Computed values

compound, space group, case, method, result
intermetallic MnCoZn2, "P4/mmm, No. 123", -, PBEsol+DMFT, largest paramagnetic-state d-shell local moment at long times 3.120 μB; largest equal-time local magnetic moment of any d shell 3.322 μB
MoB, I41/amd, -4.5% uniaxial strain along [001], PBEsol+DMFT, largest paramagnetic-state d-shell local moment at long times 0.044 μB; largest equal-time local magnetic moment of any d shell 1.713 μB; mass enhancement factor 1.079